Formula & Space group & Case & Functional & Remark & Result \\
\hline
Nb3B3C & Cmcm & after r2SCAN structural relaxation, unit cell with c < a < b & LAK & - & ballistic-limit conductance per cross-sectional area, current crossing the (001) plane 0.511 ×10¹⁵ S/m²; ballistic-limit conductance per cross-sectional area, current crossing the (100) plane 0.544 ×10¹⁵ S/m²; ballistic-limit conductance per cross-sectional area, current crossing the (010) plane 0.213 ×10¹⁵ S/m²; ballistic-limit conductance per cross-sectional area, current crossing the (110) plane 0.541 ×10¹⁵ S/m²; ballistic-limit conductance per cross-sectional area, current crossing the (101) plane 0.508 ×10¹⁵ S/m²; ballistic-limit conductance per cross-sectional area, current crossing the (011) plane 0.510 ×10¹⁵ S/m² \\
Ag (metallic silver) & Fm-3m & point defect Rh_Ag & RPBE & the same calculation in PBEsol missed its lab check & principal value of the isotropic elastic dipole tensor, P (positive = expansive) -2.8 eV \\
the gas-phase dissociation AlFCl2 → AlCl2 + F & - & - & ωB97M-V//ωB97X-D3(BJ) & not checked against measurements & bond strength (BDE, 0 K) 6.62 eV \\
diamond cubic Si & Fd-3m & Au on Si's site next to interstitial F, charge -1, spin 1/2, about Cs symmetry, nucleus: Si with 4 Si at 2.34 to 2.37 Å, 5.93 Å from the atom with the most spin, mean of 2 alike & HSE06 & sensitive to the k-mesh; the isotropic part lacks core polarization & ²⁹Si Fermi contact term -27.4 MHz; axial spin-dipolar term b of the ²⁹Si A-tensor (A∥ = a_iso + 2b) -3.16 MHz \\
gas-phase reaction ZrCl2(NMe2)2 → ZrCl(NMe2)2 + Cl & - & - & a collision-limit estimate on PBE0-D3(BJ) & not checked against measurements & maximum possible log10 k∞ at 200 °C, k∞ in s⁻¹ -38.6; maximum possible log10 k∞ at 300 °C, k∞ in s⁻¹ -29.0; maximum possible log10 k∞ at 400 °C, k∞ in s⁻¹ -22.2 \\
surface reaction SiF(CH3)3_ads → SiF(CH3)2_ads + CH3_ads over Ir(111) & - & - & optB88-vdW//rev-vdW-DF2 & the same calculation in rev-vdW-DF2 missed its lab check & forward barrier Ea,fwd, referenced to the adsorbed reactant 1.10 eV; ETS − E(gas-phase reactant) 0.58 eV \\
initially bare MgO(100) with 2.8 O per nm² removed and 2 Cl put in place of each & - & periodic surface cell, 1.41 nm² in area & HSE06//r²SCAN+rVV10 & a rebuilt layer, which a real surface needn't reach & valence band edge of the top half of the slab, referenced to the vacuum level -8.03 eV; LUMO level of the upper half of the slab relative to vacuum -2.31 eV \\
SiBr3Cl(ads) on Si-terminated MoSi2(112), tetragonal phase & - & - & rev-vdW-DF2 & - & ΔZPE of adsorption 0.02 eV; sum of net atomic Bader charges over the adsorbate -0.02 e; change in work function due to adsorption of one adsorbate per 1.24 nm² -0.15 eV; highest adsorbate normal-mode frequency (harmonic approximation) 560 cm-1 \\
the gas-phase dissociation IrHF → IrH + F & - & - & CCSD(T)//ωB97X-D3(BJ) & not checked against measurements; a ground state's spin is unsure & bond strength (BDE, 0 K) 3.91 eV \\
gas-phase OsO4 + BH3 → OsH(O)3(BH2O) addition intermediate & - & 2S+1 = 1, both reactant-side and product-side bonds present & r²SCAN-D4//ωB97X-D3(BJ) & not checked against measurements & ΔH(298 K) relative to separated reactants -48.2 kJ mol⁻¹ \\
O(2×2)/Ru(0001) surface with hcp-site O at 1/4 ML coverage & - & C atom (in C5CrO5; bonded to O and Cr, and to 3 Ru of the surface; one of 2 alike) of reacted Cr(CO)6 (split into C5CrO5 (on Ru) and CO (on Ru)), surface coverage 0.99 nm⁻² & r²SCAN ΔSCF on r²SCAN+rVV10 geometries & not checked against measurements; other products may be lower & C 1s CLS with the bare substrate's work function added, vs. gaseous Cr(CO)6 (C site bonded to O and Cr) -3.05 eV; initial-state part of the C 1s shift (relative to C bonded to O and Cr in gaseous Cr(CO)6, after adding the adsorbate-free surface's work function) 0.18 eV; final-state (screening) part of the C 1s shift (relative to C bonded to O and Cr in gaseous Cr(CO)6, after adding the adsorbate-free surface's work function) -3.23 eV \\
SiO2 on the {0001} faces of 4H-SiC (structural model 2) & - & Si atom (bonded to 4 C at 1.80 to 1.91 Å; 1.8 Å from the defect's centre; 1.4 Å into the 4H-SiC from the interface at the C face (000-1) of 4H-SiC) at a C dangling bond (backed by three Si) (charge -1; 0.8 Å into the 4H-SiC from the interface at the C face (000-1) of 4H-SiC) in a stack & HSE06 ΔSCF & atoms' shifts narrowly missed their lab check; one small model of the interface; the frozen core made Si's shifts 12% too large in test molecules & ΔBE(Si 2p) vs. the interior average of defect-free 4H-SiC -0.79 eV \\
amorphous InGaZnO4 with 6.9 OH per nm² & - & reaction O-H* + O-SiH2(NEt2)* → (O)2SiH2* + HNEt2 (later ligand exchange; following O-H* + SiH2(NEt2)2 → O-SiH2(NEt2)* + HNEt2; the grafted Si is bonded to one O of the surface), 1.16 nm² cell & ωB97M-V//r²SCAN+rVV10 & r2SCAN+rVV10 missed its lab check on barriers; may be largely strain; one patch of a glass that a learned potential made & activation energy barrier (Ea) 0.87 eV; activation energy of the reverse reaction starting from the adsorbed products 0.15 eV; overall reaction barrier, maximum energy rise from any state to a subsequent state, including product desorption 1.65 eV \\
wet-etch step in which aqueous HF2⁻ breaks the Si-N bond of the SiCN cluster model Si(OH)3-N(CH3)2 & - & 3 additional explicit water molecules, 1 M etchant, associative mechanism & LC-ωPBE-D3(BJ)/SMD//B3LYP-D4 & this method missed its lab check & ΔG of the reactant complex vs. separated reactants (25 °C) -8.3 kJ mol⁻¹; activation free energy from the separated reactants to the first transition state (Si–F bond formation) at 25 °C 21.1 kJ mol⁻¹; ΔG(INT) vs. separated reactants (adduct, 25 °C) -38.3 kJ mol⁻¹; ΔG_TS2 (Si-N breaking + H transfer, T = 25 °C, relative to the free reactants) -26.0 kJ mol⁻¹; G(product complex) − G(separated reactants) at 25 °C -67.0 kJ mol⁻¹ \\
clean Ge(001)-(2×1) capped with a single atomic layer of Si & - & reaction SiH2Cl2(g) → SiH2Cl* + Cl* (dissociative adsorption; the two halves go to the two atoms of one dimer) at whichever two nearby dimer atoms give the lowest path (bare Si and bare Si), slab model with a 2.56 nm² lateral cell & r²SCAN+rVV10 & - & TS distance between the two Si atoms that become bonded 2.98 angstrom; d(Cl–Si) at the TS (bond formed) 2.37 angstrom; transition-state interatomic distance of the Si–Cl bond broken in the reaction 2.18 angstrom; lower limit of the transition-state imaginary frequency 53 cm-1 \\
Si-terminated TiSi(210) (lattice constants b < c < a) with adsorbed SiCl2I2 & - & - & r²SCAN+rVV10//rev-vdW-DF2 & the same calculation in rev-vdW-DF2 missed its lab check on binding energies; an adsorbate has partly split; some starts fell apart, so it may be short-lived & harmonic ΔG_ads at 200 °C, 10 Pa -0.61 eV; harmonic ΔG_ads at 300 °C, 10 Pa -0.35 eV; harmonic ΔG_ads at 400 °C, 10 Pa -0.09 eV \\
OH-terminated amorphous HfO2 (6.7 OH nm⁻²) & - & dichlorobis(cyclopentadienyl)hafnium adsorbed on a full inhibitor layer of acetylacetone (enol) (bound by Hacac + OH* → C5H7O2* + H2O; 3.3 per nm²), A = 1.19 nm², P = 10 Pa & transition-state theory on optB88-vdW//r²SCAN+rVV10 & not checked against measurements; one patch of a glass that a learned potential made; with estimated vibrations & log10(equilibrium coverage) of the molecularly adsorbed species at 250 °C, as a fraction of sites and with reactions neglected -5.6 \\
C-type scandium sesquioxide & - & point defect Mo_Sc, site 8a, first coordination shell 6 × O, average site–O distance 2.12 Å & DD-RSH-CAM & - & nearest-neighbor Mo-O distance (charge state +3) 1.90 angstrom; displacement of Mo from the lattice site in charge state +3 0.00 angstrom; nearest-neighbor Mo-O distance (charge state +2) 1.96 angstrom; displacement of Mo from the lattice site in charge state +2 0.00 angstrom; nearest-neighbor Mo-O distance (charge state +1) 2.01 angstrom; displacement of Mo from the lattice site in charge state +1 0.00 angstrom \\
unsupported 5-cation-layer Hf0.5Zr0.5O2 (-111) slab cleaved from the monoclinic P21/c phase & - & alternating Hf/Zr planes, optimized in-plane lattice constants, areas from the as-cut cell, no adsorbates & r²SCAN on r²SCAN+rVV10 geometries & not checked against measurements & surface energy γ (mean of both faces) 1.18 J/m2; relative energy with the bulk monoclinic (P21/c) phase set to zero 324.0 meV per cation; unsigned vacuum potential jump ΔV_vac between opposite faces 0.02 eV \\
reaction Nb(N(CH3)2)5(g) + 4 SiH3Cl(g) → NbSi2(s) + 5 CH3NCH2(g) + 2 SiCl2(g) + 17/2 H2(g) & - & - & CCSD(T) with measured sublimation enthalpies and rev-vdW-DF2's formation energy of the solid & - & ΔH(298 K) of reaction 6.19 eV \\
dried non-crystalline SiO2 featuring exposed, strained Si sites and free OH groups at an areal density of 1.4 nm⁻² & - & reaction O-H* + B2H6 → O-B2H5* + H2, 1.45 nm² of surface per supercell & r²SCAN+rVV10 & this method missed its lab check on barriers; one patch of a glass that a learned potential made; other bonds change too; the slab has a lower form & activation barrier from the adsorbed state 1.08 eV; energy of the transition state with respect to the separated reactants 0.69 eV \\
a-Al2O3 (F coverage: 7.2 nm⁻²) & - & reaction F* + RuO4 → RuO4F* (bound by one of its O in the place of that F), 1.11 nm² of surface per supercell & optB88-vdW//r²SCAN+rVV10 & r2SCAN+rVV10 missed its lab check on barriers; one patch of a glass that a learned potential made; the slab has a lower form & activation barrier from the adsorbed state 1.05 eV; energy of the transition state with respect to the separated reactants 0.15 eV \\
zinc-blende carborundum & - & O_C–Va_Si pair, 3C polytype, charge -1, spin 1/2, about Cs symmetry, nucleus: Si with 4 C at 1.83 to 1.91 Å, 1.83 Å from the atom with the most spin, mean of 2 alike & r²SCAN on HSE06 geometries & - & Voronoi spin population of the atom 0.007 electrons \\
α-In2Se3-structured In2S3 single layer & - & at +1% biaxial strain, in a form with sixfold metals and the middle anion centred (AbCaB), on the polar form's lattice & r²SCAN+rVV10 & not checked against measurements & E − E_polar 58.59 meV per 5-atom cell \\
gas-phase reaction Ti(OMe)4(NMe3) → Ti(OMe)4 + NMe3 & - & - & PBE0-D3(BJ) & not checked against measurements & bond dissociation energy at 298 K (as an enthalpy) 54.0 kJ mol⁻¹; reaction entropy at 298 K and 1 bar 187 J/(mol K) \\
F at the Σ19 (116)[1-10] symmetric tilt grain boundary in bcc Mo & - & substituting for Mo 0.4 Å from the boundary plane, one solute atom per 0.61 nm² & r2SCAN & this method missed its lab check; the solute relaxes over 1 Å off that site & segregation energy ΔE_seg from a bulk Mo substitutional site (negative if bound) -2.55 eV \\
single-atom Y on a free-standing graphene monolayer with a C divacancy & - & - & rev-vdW-DF2 on r²SCAN+rVV10 geometries & the same calculation in r2SCAN+rVV10 missed its lab check & E_bind at the most favourable binding site, free-atom reference, positive when bound 5.21 eV; penetration transition-state energy vs. free atom -2.96 eV; energy relative to an adatom on the pristine sheet at its deepest site -3.51 eV; energy at the through-sheet saddle point with respect to an adatom on the defect-free sheet -1.27 eV \\
gaseous WHCl4 & - & - & ωB97M-V//ωB97X-D3(BJ) & - & spin multiplicity of the ground state 2 \\
fcc Cu Σ27 (1 -4 1)/(-11 -4 5) asymmetric grain boundary (θ = 35.4°) with interstitial O & - & MLIP stability rank 3/91 (rank 1 most stable), solute coverage 1.23 atoms/nm² & r2SCAN & - & nearest-neighbor O-Cu distance (shortest) 1.96 angstrom; Bader charge of the O solute -1.13 e; Voronoi atomic volume at the oxygen solute 9.8 Å³ \\
Re monomer on monolayer WSe2 & - & no reaction with the surface & r²SCAN+rVV10 & this method missed its lab check; rests on an intact structure that is metastable against reacting with the surface & energy required to remove the adatom from the surface to vacuum as a free atom 0.80 eV \\
amorphous Si3N4 with 4.3 NH2 and 4.3 NH per nm² & - & MoCl5 adsorbed on a full inhibitor layer of dichlorodimethylsilane (bound by SiMe2Cl2 + H* → SiC2H6Cl* + HCl; 2.6 per nm²), 1.16 nm² cell & rev-vdW-DF2//r²SCAN+rVV10 & not checked against measurements; its electronic state is in doubt; one patch of a glass that a learned potential made; the slab has a lower form & energy of molecular adsorption, with negative values meaning bound -0.56 eV \\
Sn-for-O substitution in a freestanding monolayer of SnO & - & - & r²SCAN+rVV10 + SOC & the same atoms are lower as another defect; an unsure charge correction; such values missed their lab check & (2+/1+) CTL above the VBM -0.05 eV; (2+/1+) CTL below the CBM 3.46 eV; defect level ε(+2/+1) with respect to the vacuum level -5.91 eV \\